Relaxed structures from a DFT study of S at the Σ7 (0001) twist grain boundary in hcp Ru

They can include metastable forms and reference structures, such as a clean host or a free molecule. Learned potentials proposed many of the starting structures, and made any amorphous part.

A slab (252 Ru and 1 S atoms), relaxed in r2SCAN with the first 42 atoms held:
253
Lattice="12.3917 0 0 -6.1959 10.7316 0 0 0 36.44" pbc="T T F"
Ru -0.404 1.616 17.037
Ru 4.999 2.562 17.022
Ru 7.678 3.186 17.038
Ru 5.791 5.193 17.037
Ru -1.197 6.139 17.022
Ru 1.482 6.764 17.038
Ru -0.404 8.771 17.037
Ru 4.999 9.717 17.022
Ru -4.714 10.341 17.038
Ru 4.094 0.047 17.108
Ru 6.776 0.592 17.065
Ru 9.41 1.075 17.054
Ru 2.312 2.092 17.068
Ru 10.29 3.625 17.108
Ru 0.58 4.17 17.065
Ru 3.214 4.652 17.054
Ru 8.508 5.67 17.068
Ru 4.094 7.202 17.108
Ru 6.776 7.747 17.065
Ru -2.982 8.229 17.054
Ru 2.312 9.247 17.068
Ru 2.089 3.521 19.33
Ru 8.285 7.098 19.33
Ru 2.089 10.676 19.33
Ru 5.636 0.456 19.384
Ru 2.968 0.955 19.371
Ru 0.403 1.478 19.4
Ru 10.098 1.994 19.373
Ru 7.394 2.418 19.402
Ru 4.719 3.048 19.416
Ru -0.56 4.034 19.384
Ru 9.164 4.532 19.371
Ru 6.599 5.055 19.4
Ru 3.901 5.571 19.373
Ru 1.198 5.995 19.402
Ru -1.477 6.625 19.416
Ru 5.636 7.611 19.384
Ru 2.968 8.11 19.371
Ru 0.403 8.633 19.4
Ru -2.294 9.148 19.373
Ru -4.998 9.573 19.402
Ru 4.719 10.202 19.416
Ru 8.222 0.065 6.501
Ru 10.877 0.576 6.504
Ru 1.142 1.09 6.504
Ru 3.797 1.6 6.503
Ru 6.454 2.109 6.504
Ru 9.107 2.62 6.503
Ru -0.626 3.131 6.503
Ru 2.027 3.643 6.501
Ru 4.681 4.153 6.504
Ru 7.338 4.667 6.504
Ru -2.399 5.178 6.503
Ru 0.258 5.686 6.504
Ru 2.911 6.197 6.503
Ru 5.57 6.708 6.503
Ru -4.169 7.22 6.501
Ru -1.515 7.73 6.504
Ru 1.142 8.244 6.504
Ru 3.797 8.755 6.503
Ru 6.454 9.263 6.504
Ru -3.285 9.774 6.503
Ru -0.626 10.285 6.503
Ru 4.093 0.066 8.549
Ru 6.748 0.577 8.547
Ru 9.405 1.089 8.547
Ru -0.332 1.599 8.546
Ru 2.324 2.11 8.548
Ru 4.978 2.622 8.545
Ru 7.634 3.132 8.546
Ru -2.103 3.643 8.549
Ru 0.552 4.155 8.547
Ru 3.209 4.666 8.547
Ru 5.864 5.176 8.546
Ru 8.52 5.687 8.548
Ru -1.218 6.199 8.545
Ru 1.438 6.71 8.546
Ru 4.093 7.22 8.549
Ru 6.748 7.732 8.547
Ru -2.987 8.244 8.547
Ru -0.332 8.753 8.546
Ru 2.324 9.264 8.548
Ru 4.978 9.776 8.545
Ru -4.758 10.287 8.546
Ru 8.224 0.065 10.673
Ru 10.879 0.577 10.687
Ru 1.144 1.087 10.684
Ru 3.797 1.597 10.68
Ru 6.453 2.109 10.686
Ru 9.11 2.62 10.68
Ru -0.628 3.132 10.679
Ru 2.028 3.642 10.673
Ru 4.683 4.154 10.687
Ru 7.339 4.664 10.684
Ru -2.399 5.175 10.68
Ru 0.258 5.686 10.686
Ru 2.914 6.197 10.68
Ru 5.567 6.71 10.679
Ru -4.168 7.219 10.673
Ru -1.513 7.732 10.687
Ru 1.144 8.241 10.684
Ru 3.797 8.752 10.68
Ru 6.453 9.263 10.686
Ru -3.282 9.774 10.68
Ru -0.628 10.287 10.679
Ru 4.096 0.064 12.846
Ru 6.751 0.576 12.835
Ru 9.403 1.088 12.837
Ru -0.338 1.599 12.833
Ru 2.325 2.108 12.836
Ru 4.983 2.615 12.831
Ru 7.637 3.139 12.833
Ru -2.1 3.641 12.846
Ru 0.555 4.153 12.835
Ru 3.207 4.665 12.837
Ru 5.858 5.176 12.832
Ru 8.521 5.686 12.836
Ru -1.213 6.192 12.83
Ru 1.441 6.716 12.833
Ru 4.096 7.218 12.846
Ru 6.751 7.731 12.835
Ru -2.989 8.242 12.837
Ru -0.338 8.753 12.833
Ru 2.326 9.263 12.836
Ru 4.983 9.769 12.831
Ru -4.755 10.293 12.832
Ru 8.224 0.059 14.926
Ru 2.028 3.636 14.926
Ru 8.223 7.213 14.926
Ru 10.87 0.562 14.966
Ru 1.134 1.104 14.961
Ru 3.792 1.588 14.961
Ru 6.475 2.107 14.962
Ru 9.116 2.618 14.969
Ru -0.623 3.142 14.962
Ru 4.674 4.139 14.966
Ru 7.33 4.681 14.962
Ru -2.404 5.165 14.961
Ru 0.28 5.684 14.962
Ru 2.92 6.195 14.969
Ru 5.573 6.719 14.962
Ru -1.522 7.716 14.966
Ru 1.134 8.258 14.962
Ru 3.792 8.742 14.961
Ru 6.475 9.261 14.962
Ru -3.276 9.772 14.969
Ru -0.623 10.296 14.962
Ru 1.523 0.43 21.479
Ru 11.259 0.978 21.476
Ru 8.605 1.468 21.476
Ru 5.921 1.978 21.471
Ru 3.271 2.49 21.478
Ru 0.63 3.009 21.47
Ru 10.359 3.516 21.514
Ru 7.719 4.007 21.476
Ru 5.062 4.555 21.478
Ru 2.41 5.044 21.477
Ru -0.275 5.556 21.473
Ru -2.923 6.067 21.482
Ru 6.824 6.585 21.474
Ru 4.164 7.093 21.514
Ru 1.523 7.584 21.477
Ru -1.133 8.132 21.475
Ru -3.786 8.623 21.481
Ru 5.922 9.133 21.47
Ru 3.272 9.645 21.477
Ru 0.629 10.162 21.469
Ru -2.033 10.669 21.514
Ru 5.643 0.445 23.601
Ru 2.989 0.959 23.603
Ru 0.342 1.468 23.607
Ru 10.071 1.982 23.603
Ru 7.411 2.484 23.605
Ru 4.755 3.008 23.608
Ru 2.103 3.515 23.594
Ru -0.553 4.023 23.603
Ru 9.187 4.537 23.608
Ru 6.536 5.044 23.611
Ru 3.875 5.559 23.605
Ru 1.216 6.061 23.607
Ru -1.439 6.585 23.612
Ru -4.093 7.092 23.584
Ru 5.642 7.598 23.607
Ru 2.989 8.113 23.602
Ru 0.342 8.621 23.605
Ru -2.323 9.137 23.609
Ru -4.98 9.64 23.612
Ru 4.756 10.163 23.606
Ru 2.103 10.67 23.592
Ru 7.709 4.025 25.741
Ru -1.142 8.113 25.74
Ru 5.938 9.134 25.739
Ru 1.512 0.446 25.763
Ru 11.248 0.96 25.752
Ru 8.594 1.469 25.757
Ru 5.938 1.979 25.75
Ru 3.281 2.492 25.762
Ru 0.629 3.004 25.761
Ru -2.031 3.516 25.772
Ru 5.055 4.536 25.762
Ru 2.398 5.045 25.762
Ru -0.258 5.559 25.76
Ru -2.916 6.07 25.763
Ru 6.825 6.582 25.762
Ru 4.172 7.092 25.772
Ru 1.514 7.602 25.752
Ru -3.797 8.621 25.763
Ru 3.282 9.646 25.756
Ru 0.628 10.158 25.755
Ru -2.028 10.664 25.772
Ru 5.646 0.449 27.889
Ru 2.99 0.958 27.887
Ru 0.333 1.47 27.893
Ru 10.072 1.977 27.889
Ru 7.415 2.483 27.892
Ru 4.759 3 27.893
Ru 2.103 3.513 27.894
Ru -0.551 4.023 27.888
Ru 9.185 4.54 27.896
Ru 6.53 5.049 27.898
Ru 3.873 5.557 27.887
Ru 1.22 6.068 27.893
Ru -1.44 6.578 27.898
Ru -4.092 7.09 27.868
Ru 5.649 7.599 27.898
Ru 2.986 8.112 27.888
Ru 0.341 8.628 27.891
Ru -2.325 9.131 27.897
Ru -4.975 9.643 27.898
Ru 4.752 10.159 27.892
Ru 2.103 10.667 27.884
Ru 1.521 0.447 29.939
Ru 11.256 0.955 29.934
Ru 8.608 1.472 29.935
Ru 5.939 1.988 29.934
Ru 3.278 2.487 29.937
Ru 0.626 3.01 29.937
Ru -2.031 3.523 29.941
Ru 7.699 3.972 29.929
Ru 5.05 4.543 29.938
Ru 2.406 5.046 29.937
Ru -0.261 5.552 29.938
Ru 4.177 7.089 29.941
Ru 1.508 7.598 29.934
Ru -1.09 8.131 29.929
Ru 5.898 9.171 29.929
Ru 3.278 9.633 29.935
Ru 0.619 10.167 29.935
Ru -2.034 10.66 29.941
Ru -2.835 6.001 30.001
Ru 6.725 6.547 30.002
Ru -3.776 8.726 30.001
S -4.093 7.092 31.589

A slab (252 Ru and 1 S atoms), relaxed in r2SCAN with the first 42 atoms held:
253
Lattice="12.3917 0 0 -6.1959 10.7316 0 0 0 36.44" pbc="T T F"
Ru -0.404 1.616 17.037
Ru 4.999 2.562 17.022
Ru 7.678 3.186 17.038
Ru 5.791 5.193 17.037
Ru -1.197 6.139 17.022
Ru 1.482 6.764 17.038
Ru -0.404 8.771 17.037
Ru 4.999 9.717 17.022
Ru -4.714 10.341 17.038
Ru 4.094 0.047 17.108
Ru 6.776 0.592 17.065
Ru 9.41 1.075 17.054
Ru 2.312 2.092 17.068
Ru 10.29 3.625 17.108
Ru 0.58 4.17 17.065
Ru 3.214 4.652 17.054
Ru 8.508 5.67 17.068
Ru 4.094 7.202 17.108
Ru 6.776 7.747 17.065
Ru -2.982 8.229 17.054
Ru 2.312 9.247 17.068
Ru 2.089 3.521 19.33
Ru 8.285 7.098 19.33
Ru 2.089 10.676 19.33
Ru 5.636 0.456 19.384
Ru 2.968 0.955 19.371
Ru 0.403 1.478 19.4
Ru 10.098 1.994 19.373
Ru 7.394 2.418 19.402
Ru 4.719 3.048 19.416
Ru -0.56 4.034 19.384
Ru 9.164 4.532 19.371
Ru 6.599 5.055 19.4
Ru 3.901 5.571 19.373
Ru 1.198 5.995 19.402
Ru -1.477 6.625 19.416
Ru 5.636 7.611 19.384
Ru 2.968 8.11 19.371
Ru 0.403 8.633 19.4
Ru -2.294 9.148 19.373
Ru -4.998 9.573 19.402
Ru 4.719 10.202 19.416
Ru 8.221 0.068 6.5
Ru 10.875 0.578 6.503
Ru 1.141 1.092 6.503
Ru 3.795 1.603 6.502
Ru 6.453 2.111 6.503
Ru 9.105 2.622 6.502
Ru -0.628 3.134 6.502
Ru 2.025 3.645 6.5
Ru 4.68 4.155 6.504
Ru 7.336 4.67 6.503
Ru -2.4 5.18 6.502
Ru 0.257 5.689 6.503
Ru 2.909 6.199 6.502
Ru 5.568 6.711 6.502
Ru -4.171 7.222 6.5
Ru -1.516 7.733 6.503
Ru 1.141 8.247 6.503
Ru 3.796 8.757 6.502
Ru 6.453 9.266 6.503
Ru -3.286 9.777 6.502
Ru -0.628 10.288 6.502
Ru 4.092 0.068 8.549
Ru 6.747 0.58 8.547
Ru 9.403 1.092 8.546
Ru -0.334 1.602 8.545
Ru 2.322 2.112 8.547
Ru 4.977 2.624 8.544
Ru 7.633 3.135 8.545
Ru -2.104 3.645 8.548
Ru 0.551 4.157 8.547
Ru 3.207 4.669 8.546
Ru 5.862 5.179 8.545
Ru 8.518 5.689 8.547
Ru -1.219 6.201 8.544
Ru 1.437 6.712 8.545
Ru 4.092 7.223 8.549
Ru 6.747 7.734 8.547
Ru -2.988 8.246 8.546
Ru -0.334 8.756 8.545
Ru 2.322 9.267 8.547
Ru 4.977 9.778 8.544
Ru -4.759 10.289 8.545
Ru 8.222 0.067 10.673
Ru 10.878 0.579 10.686
Ru 1.143 1.089 10.684
Ru 3.796 1.599 10.679
Ru 6.452 2.111 10.685
Ru 9.109 2.622 10.68
Ru -0.629 3.134 10.679
Ru 2.027 3.644 10.673
Ru 4.682 4.157 10.686
Ru 7.338 4.666 10.684
Ru -2.4 5.177 10.679
Ru 0.256 5.688 10.685
Ru 2.913 6.199 10.68
Ru 5.566 6.712 10.679
Ru -4.169 7.222 10.673
Ru -1.514 7.734 10.686
Ru 1.142 8.243 10.684
Ru 3.796 8.754 10.679
Ru 6.452 9.265 10.685
Ru -3.283 9.777 10.68
Ru -0.629 10.289 10.679
Ru 4.095 0.065 12.846
Ru 6.751 0.577 12.835
Ru 9.402 1.089 12.837
Ru -0.339 1.6 12.832
Ru 2.325 2.11 12.836
Ru 4.983 2.617 12.83
Ru 7.636 3.14 12.832
Ru -2.101 3.642 12.846
Ru 0.555 4.155 12.835
Ru 3.206 4.666 12.837
Ru 5.857 5.177 12.832
Ru 8.521 5.687 12.836
Ru -1.213 6.194 12.83
Ru 1.44 6.718 12.832
Ru 4.095 7.219 12.846
Ru 6.751 7.732 12.835
Ru -2.99 8.243 12.837
Ru -0.339 8.755 12.832
Ru 2.325 9.264 12.836
Ru 4.983 9.771 12.83
Ru -4.755 10.295 12.832
Ru 8.223 0.06 14.925
Ru 2.027 3.637 14.925
Ru 8.223 7.214 14.926
Ru 10.869 0.563 14.966
Ru 1.133 1.105 14.961
Ru 3.791 1.589 14.961
Ru 6.475 2.107 14.961
Ru 9.115 2.619 14.969
Ru -0.623 3.142 14.961
Ru 4.673 4.14 14.966
Ru 7.329 4.682 14.961
Ru -2.404 5.166 14.961
Ru 0.279 5.684 14.961
Ru 2.919 6.196 14.968
Ru 5.573 6.719 14.961
Ru -1.522 7.717 14.966
Ru 1.133 8.259 14.961
Ru 3.792 8.743 14.961
Ru 6.475 9.261 14.961
Ru -3.276 9.773 14.969
Ru -0.623 10.297 14.962
Ru 1.523 0.429 21.477
Ru 11.258 0.978 21.478
Ru 8.606 1.467 21.477
Ru 5.922 1.978 21.473
Ru 3.272 2.49 21.477
Ru 0.629 3.008 21.469
Ru 10.359 3.515 21.514
Ru 7.719 4.007 21.478
Ru 5.063 4.554 21.476
Ru 2.41 5.045 21.479
Ru -0.275 5.555 21.471
Ru -2.924 6.067 21.479
Ru 6.825 6.585 21.469
Ru 4.162 7.091 21.516
Ru 1.524 7.583 21.479
Ru -1.133 8.131 21.476
Ru -3.786 8.621 21.476
Ru 5.921 9.132 21.471
Ru 3.272 9.645 21.477
Ru 0.63 10.162 21.469
Ru -2.032 10.67 21.513
Ru 5.644 0.444 23.601
Ru 2.989 0.958 23.601
Ru 0.341 1.466 23.606
Ru 10.071 1.981 23.604
Ru 7.412 2.483 23.606
Ru 4.757 3.007 23.609
Ru 2.103 3.516 23.592
Ru -0.552 4.022 23.603
Ru 9.185 4.536 23.602
Ru 6.537 5.043 23.607
Ru 3.872 5.56 23.607
Ru 1.219 6.062 23.609
Ru -1.438 6.584 23.609
Ru -4.092 7.091 23.592
Ru 5.642 7.597 23.602
Ru 2.989 8.11 23.605
Ru 0.344 8.619 23.606
Ru -2.321 9.136 23.602
Ru -4.98 9.638 23.605
Ru 4.756 10.161 23.609
Ru 2.103 10.668 23.593
Ru -1.143 8.109 25.75
Ru 5.937 9.134 25.748
Ru 1.515 0.448 25.753
Ru 11.248 0.955 25.753
Ru 8.594 1.465 25.76
Ru 5.938 1.98 25.752
Ru 3.285 2.491 25.756
Ru 0.626 3.005 25.756
Ru -2.025 3.513 25.766
Ru 7.708 4.026 25.755
Ru 5.053 4.535 25.755
Ru 2.399 5.042 25.777
Ru -0.255 5.555 25.754
Ru -2.911 6.068 25.759
Ru 6.823 6.576 25.755
Ru 4.17 7.09 25.783
Ru 1.513 7.602 25.772
Ru -3.798 8.622 25.758
Ru 3.282 9.644 25.761
Ru 0.633 10.157 25.756
Ru -2.027 10.665 25.764
Ru 5.649 0.444 27.891
Ru 2.992 0.957 27.891
Ru 0.334 1.47 27.892
Ru 10.07 1.978 27.887
Ru 7.416 2.489 27.888
Ru 4.757 2.998 27.898
Ru 2.102 3.492 27.869
Ru -0.546 4.02 27.897
Ru 9.185 4.533 27.886
Ru 6.531 5.049 27.898
Ru 3.879 5.55 27.897
Ru 1.213 6.064 27.897
Ru -1.435 6.58 27.897
Ru 8.299 7.087 27.889
Ru 5.665 7.606 27.87
Ru 2.992 8.118 27.896
Ru 0.32 8.633 27.872
Ru -2.322 9.129 27.891
Ru -4.978 9.646 27.893
Ru 4.763 10.152 27.897
Ru 2.101 10.664 27.894
Ru 1.513 0.438 29.934
Ru 11.253 0.964 29.936
Ru 8.594 1.467 29.936
Ru 5.942 1.974 29.936
Ru 3.291 2.481 29.933
Ru 0.623 2.997 29.935
Ru -2.024 3.512 29.937
Ru 7.71 4.024 29.935
Ru 5.089 4.506 29.939
Ru -0.301 5.54 29.938
Ru -2.916 6.066 29.937
Ru 6.829 6.576 29.934
Ru -1.152 8.111 29.932
Ru -3.789 8.625 29.936
Ru 5.941 9.141 29.931
Ru 3.294 9.689 29.94
Ru 0.627 10.161 29.935
Ru -2.032 10.671 29.937
Ru 2.399 5.066 29.981
Ru 4.153 7.081 29.982
Ru 1.533 7.589 29.977
S 2.693 6.578 31.725

A slab (251 Ru and 1 S atoms), relaxed in r2SCAN with the first 42 atoms held:
252
Lattice="12.3917 0 0 -6.1959 10.7316 0 0 0 36.44" pbc="T T F"
Ru -0.404 1.616 17.037
Ru 4.999 2.562 17.022
Ru 7.678 3.186 17.038
Ru 5.791 5.193 17.037
Ru -1.197 6.139 17.022
Ru 1.482 6.764 17.038
Ru -0.404 8.771 17.037
Ru 4.999 9.717 17.022
Ru -4.714 10.341 17.038
Ru 4.094 0.047 17.108
Ru 6.776 0.592 17.065
Ru 9.41 1.075 17.054
Ru 2.312 2.092 17.068
Ru 10.29 3.625 17.108
Ru 0.58 4.17 17.065
Ru 3.214 4.652 17.054
Ru 8.508 5.67 17.068
Ru 4.094 7.202 17.108
Ru 6.776 7.747 17.065
Ru -2.982 8.229 17.054
Ru 2.312 9.247 17.068
Ru 2.089 3.521 19.33
Ru 8.285 7.098 19.33
Ru 2.089 10.676 19.33
Ru 5.636 0.456 19.384
Ru 2.968 0.955 19.371
Ru 0.403 1.478 19.4
Ru 10.098 1.994 19.373
Ru 7.394 2.418 19.402
Ru 4.719 3.048 19.416
Ru -0.56 4.034 19.384
Ru 9.164 4.532 19.371
Ru 6.599 5.055 19.4
Ru 3.901 5.571 19.373
Ru 1.198 5.995 19.402
Ru -1.477 6.625 19.416
Ru 5.636 7.611 19.384
Ru 2.968 8.11 19.371
Ru 0.403 8.633 19.4
Ru -2.294 9.148 19.373
Ru -4.998 9.573 19.402
Ru 4.719 10.202 19.416
Ru 8.224 0.062 6.5
Ru 10.879 0.572 6.504
Ru 1.144 1.087 6.503
Ru 3.799 1.597 6.502
Ru 6.456 2.106 6.504
Ru 9.109 2.617 6.502
Ru -0.625 3.128 6.502
Ru 2.028 3.639 6.501
Ru 4.683 4.149 6.504
Ru 7.34 4.664 6.503
Ru -2.397 5.174 6.502
Ru 0.26 5.683 6.504
Ru 2.913 6.194 6.502
Ru 5.571 6.705 6.502
Ru -4.167 7.216 6.501
Ru -1.513 7.727 6.504
Ru 1.144 8.241 6.503
Ru 3.799 8.751 6.502
Ru 6.456 9.26 6.504
Ru -3.283 9.771 6.502
Ru -0.625 10.282 6.502
Ru 4.095 0.063 8.549
Ru 6.75 0.575 8.547
Ru 9.406 1.086 8.546
Ru -0.331 1.596 8.545
Ru 2.325 2.107 8.547
Ru 4.98 2.619 8.544
Ru 7.636 3.129 8.545
Ru -2.101 3.64 8.549
Ru 0.554 4.152 8.547
Ru 3.21 4.664 8.546
Ru 5.865 5.173 8.545
Ru 8.521 5.684 8.547
Ru -1.216 6.196 8.544
Ru 1.44 6.707 8.545
Ru 4.095 7.217 8.549
Ru 6.75 7.729 8.547
Ru -2.985 8.241 8.546
Ru -0.331 8.751 8.545
Ru 2.325 9.261 8.547
Ru 4.98 9.773 8.544
Ru -4.756 10.284 8.545
Ru 8.225 0.063 10.673
Ru 10.88 0.575 10.687
Ru 1.145 1.084 10.684
Ru 3.798 1.595 10.679
Ru 6.455 2.106 10.685
Ru 9.111 2.618 10.68
Ru -0.627 3.13 10.679
Ru 2.029 3.64 10.673
Ru 4.684 4.152 10.686
Ru 7.341 4.662 10.684
Ru -2.397 5.172 10.679
Ru 0.259 5.683 10.685
Ru 2.915 6.195 10.68
Ru 5.569 6.707 10.679
Ru -4.167 7.217 10.673
Ru -1.512 7.729 10.686
Ru 1.145 8.239 10.684
Ru 3.798 8.749 10.679
Ru 6.455 9.261 10.685
Ru -3.28 9.772 10.68
Ru -0.627 10.284 10.679
Ru 4.097 0.062 12.846
Ru 6.752 0.574 12.834
Ru 9.404 1.086 12.837
Ru -0.337 1.597 12.832
Ru 2.326 2.107 12.836
Ru 4.984 2.614 12.83
Ru 7.638 3.137 12.832
Ru -2.099 3.639 12.846
Ru 0.556 4.152 12.835
Ru 3.208 4.663 12.837
Ru 5.859 5.174 12.832
Ru 8.522 5.684 12.836
Ru -1.212 6.191 12.83
Ru 1.442 6.715 12.832
Ru 4.097 7.216 12.846
Ru 6.752 7.729 12.835
Ru -2.988 8.24 12.837
Ru -0.337 8.752 12.832
Ru 2.326 9.261 12.836
Ru 4.984 9.768 12.83
Ru -4.754 10.292 12.832
Ru 8.224 0.058 14.925
Ru 2.028 3.635 14.926
Ru 8.224 7.213 14.925
Ru 10.87 0.561 14.966
Ru 1.134 1.103 14.961
Ru 3.793 1.587 14.96
Ru 6.476 2.106 14.962
Ru 9.116 2.617 14.969
Ru -0.622 3.141 14.962
Ru 4.674 4.138 14.966
Ru 7.33 4.68 14.961
Ru -2.403 5.165 14.961
Ru 0.28 5.683 14.962
Ru 2.92 6.194 14.969
Ru 5.574 6.718 14.962
Ru -1.521 7.715 14.966
Ru 1.134 8.258 14.961
Ru 3.792 8.742 14.961
Ru 6.476 9.26 14.961
Ru -3.276 9.771 14.969
Ru -0.622 10.295 14.961
Ru 1.523 0.432 21.479
Ru 11.258 0.979 21.476
Ru 8.606 1.469 21.477
Ru 5.922 1.979 21.471
Ru 3.27 2.493 21.48
Ru 0.629 3.009 21.467
Ru 10.358 3.517 21.515
Ru 7.721 4.009 21.48
Ru 5.063 4.556 21.477
Ru 2.411 5.045 21.476
Ru -0.274 5.557 21.485
Ru -2.925 6.068 21.477
Ru 6.827 6.587 21.469
Ru 4.163 7.093 21.511
Ru 1.523 7.588 21.478
Ru -1.133 8.134 21.474
Ru -3.786 8.623 21.475
Ru 5.922 9.135 21.472
Ru 3.272 9.646 21.477
Ru 0.629 10.162 21.472
Ru -2.032 10.67 21.513
Ru 5.643 0.446 23.603
Ru 2.99 0.961 23.604
Ru 0.343 1.471 23.605
Ru 10.069 1.984 23.605
Ru 7.411 2.488 23.607
Ru 4.758 3.01 23.607
Ru 2.102 3.517 23.599
Ru -0.551 4.023 23.603
Ru 9.185 4.539 23.612
Ru 6.537 5.046 23.607
Ru 3.876 5.559 23.601
Ru 1.216 6.064 23.603
Ru -1.438 6.589 23.608
Ru -4.092 7.093 23.591
Ru 5.644 7.601 23.599
Ru 2.991 8.118 23.599
Ru 0.339 8.624 23.615
Ru -2.32 9.139 23.604
Ru -4.978 9.641 23.607
Ru 4.758 10.167 23.608
Ru 2.102 10.673 23.593
Ru 1.513 7.606 25.745
Ru 5.939 9.14 25.75
Ru 1.509 0.454 25.754
Ru 11.249 0.964 25.756
Ru 8.592 1.472 25.758
Ru 5.938 1.982 25.752
Ru 3.278 2.499 25.762
Ru 0.626 3.007 25.758
Ru -2.028 3.515 25.763
Ru 7.713 4.029 25.759
Ru 5.052 4.538 25.751
Ru 2.4 5.047 25.752
Ru -0.256 5.561 25.768
Ru -2.912 6.074 25.757
Ru 6.826 6.584 25.754
Ru 4.168 7.093 25.764
Ru -1.146 8.112 25.755
Ru -3.796 8.625 25.763
Ru 3.284 9.649 25.754
Ru 0.626 10.155 25.762
Ru -2.028 10.666 25.766
Ru 5.645 0.45 27.889
Ru 2.988 0.964 27.884
Ru 0.335 1.478 27.899
Ru 10.062 1.98 27.896
Ru 7.407 2.495 27.892
Ru 4.753 3 27.891
Ru 2.103 3.521 27.896
Ru -0.546 4.037 27.889
Ru 9.18 4.537 27.893
Ru 6.522 5.044 27.888
Ru 3.88 5.561 27.887
Ru 1.23 6.079 27.852
Ru -1.421 6.579 27.898
Ru 8.294 7.088 27.894
Ru 5.653 7.611 27.877
Ru 2.991 8.122 27.887
Ru 0.335 8.621 27.9
Ru -2.322 9.134 27.898
Ru -4.98 9.651 27.886
Ru 4.756 10.159 27.889
Ru 2.1 10.669 27.88
Ru 1.495 0.486 29.931
Ru 11.255 0.963 29.93
Ru 8.571 1.486 29.936
Ru 5.934 1.977 29.931
Ru 3.279 2.503 29.947
Ru 7.714 4.022 29.942
Ru 5.005 4.534 29.929
Ru 2.473 5.062 29.936
Ru 6.82 6.577 29.934
Ru 4.183 7.113 29.927
Ru 1.579 7.64 29.936
Ru -3.813 8.612 29.932
Ru 5.938 9.137 29.934
Ru 3.258 9.613 29.93
Ru 0.619 10.161 29.945
Ru -2.01 10.642 29.933
Ru 0.66 2.927 29.961
Ru 10.292 3.433 29.972
S -0.665 5.39 29.967
Ru -3.006 6.091 29.967
Ru -1.172 8.207 29.962
